Simulation summary

InB2As3 in P63/m was studied in HISS, where its theoretical band gap Eg equals 0.00 eV.

Cd2HgZn2Te5 in R3m (R3m order with 10% unlike pairs) was studied in HSE06 hybrid DFT, where its theoretical band gap Eg equals 0.87 eV.

InBi2Te4 in R3m (R3m order with 30% unlike pairs) was studied in rev-vdW-DF2, where its theoretical band gap Eg equals 0.00 eV.

Pb3Ge3S2Se4 in P-3m1 was studied in HSE12s, where its theoretical band gap Eg equals 0.35 eV.

In2Ga2BAs5 in Cm (+2% [100] uniaxial strain) was studied in HSE06 hybrid DFT, where its theoretical band gap Eg equals 0.76 eV.

Within HSEsol, HfTiMo2N2 (hafnium titanium molybdenum nitride) in Pm (shear strain of +6.75% between the [001] and [010] directions) is found to have a theoretical band gap Eg of 0.00 eV.

In3GaAs2Sb2 in Pmm2 (+1% strain along [010], no Poisson relaxation) was studied in DFT-LDA, where its theoretical band gap Eg equals 0.00 eV.

Within HSE06+D3(BJ), ScIn3Se4Te2 in Cm is found to have a theoretical band gap Eg of 0.51 eV.

PbAs2O2F8 in P-1 was studied in mTASK, where its theoretical band gap Eg equals 4.98 eV.

BeCdSi2As4 in I-4 was studied in HSE12s, where its theoretical band gap Eg equals 1.81 eV.

Within HSE06 hybrid DFT, bilayer strontium ruthenate in I4/mmm (shear strain of +3.6% between the [110] and [001] directions) is found to have a theoretical band gap Eg of 0.00 eV.

BaCaTi2O6 (barium calcium titanium oxide) in Pmm2 (under biaxial strain of +2.4% in the (100) plane) was studied in GW (G0W0 from r2SCAN), where its theoretical band gap Eg equals 4.35 eV.

CsClF2 in P63/mmc was studied in SOGGA11-X, where its theoretical band gap Eg equals 8.01 eV.

Within MGGAC, LaInOSe2 in P4/nmm is found to have a theoretical band gap Eg of 1.48 eV.

Within r2SCAN+SOC, Au4Ag4Si (gold silver silicide) in I4/mmm is found to have a theoretical band gap Eg of 0.00 eV.

ordered Hf0.2Ti0.8Se2 in P-3m1 was studied in r2SCAN+rVV10, where its theoretical band gap Eg equals 0.00 eV.

TiCr2S6 (titanium chromium sulfide) in C2/m was studied in PBEsol+DMFT, where its theoretical band gap Eg equals 0.00 eV.

Within SG4, C9H5N in P-1 (at 1.5 GPa) is found to have a theoretical band gap Eg of 2.78 eV.

Ti2InTe4 in P2/m (on the lattice of Zr2InTe4) was studied in SG4, where its theoretical band gap Eg equals 0.00 eV.

Within HSE06@PBE, Cd4SnSiO8 in P2/m is found to have a theoretical band gap Eg of 2.17 eV.

intermetallic MgPd6In in P4/mmm was studied in rev-vdW-DF2, where its theoretical band gap Eg equals 0.00 eV.

Experimentally, unstrained Np (β, P4/nmm) has a band gap of 0 eV (metallic, no gap). Np in P4/nmm (+1.2% biaxial strain in the (001) plane) was studied in WC, where its theoretical band gap Eg equals 0.00 eV.

Within WC, Ba2CaCu2Tl2O8 in I4/mmm (+2.4% [100] uniaxial strain) is found to have a theoretical band gap Eg of 0.00 eV.

C4H3F2N in Pbca (2 GPa) was studied in DD-RSH-CAM, where its theoretical band gap Eg equals 6.41 eV.

intermetallic Zr2Ti2Hg in Cmmm was studied in LDA (VWN), where its theoretical band gap Eg equals 0.00 eV.

Within DFT (PBEsol), MgCoFe2B (magnesium cobalt iron boride) in P4/mmm is found to have a theoretical band gap Eg of 0.00 eV.

Within HSE06 hybrid DFT, SiN2 in Pa-3 is found to have a theoretical band gap Eg of 6.89 eV.

Within r2SCAN meta-GGA, CsUAuTe3 (cesium uranium gold telluride) in Cmcm (remark: doubtful: the cells may be in different spin or electronic states, so their differences needn't come from the stated change) is found to have a theoretical band gap Eg of 0.15 eV.

Within HSE06@PBE, NaBaHfNbO6 in F-43m is found to have a theoretical band gap Eg of 4.33 eV.

Ti2WRuN4 (titanium tungsten ruthenium nitride) in P-6m2 was studied in HISS, where its theoretical band gap Eg equals 0.00 eV.

Within r2SCAN meta-GGA, RbNaZnS2 (rubidium sodium zinc sulfide) in C2/c is found to have a theoretical band gap Eg of 2.95 eV.

intermetallic Ru2CoNiAl4 in I-4m2 was studied in SCAN, where its theoretical band gap Eg equals 0.00 eV.